Calculated properties

Task: estimate the r²SCAN result for a Hf₃MnN(130) slab (Cmcm).
Answer: r2SCAN molecular adsorption energy of H₂O -0.86 eV

Q: What does r2SCAN+rVV10 give for CaRhBi (Pnma)?
A: The bulk modulus B0 is 83 GPa.

Task: estimate the r2SCAN+rVV10 result for Cs₂GeSe₄ (C2/m).
Answer: atomic volume 36 Å³ per atom

Task: estimate the r2SCAN+rVV10 result for a Ba₃SiS₅(210) slab (Pnma).
Answer: surface energy σ 0.6 J m-2

Q: What does r2SCAN+rVV10 give for Sr₂HfS₄ (Pbca)?
A: The ρ is 4.46 g cm⁻³, the decomposition energy (negative if stable) is 60 meV per atom and the E_coh per atom is 5.43 eV per atom.

Q: What does the study of a defect (r2SCAN, against HSE06's band edges, with one trapped carrier's self-interaction removed) give for a Ge-for-As substitution in dysprosium arsenate (I4₁/amd)?
A: The defect formation enthalpy at mid-gap EF under the growth conditions most favourable to the defect is 0.41 eV.

Task: estimate the r²SCAN result for Y₃Ga₃Al (Cmcm).
Answer: formation energy -0.7 eV per atom

Q: What does derived from a search for surface states (r2SCAN) give for Cu₂AlBTe₄ (I4̄) (remark: may differ on a face or cut of like energy)?
A: The semilocal Eg(surface)/Eg(bulk) is 77 %.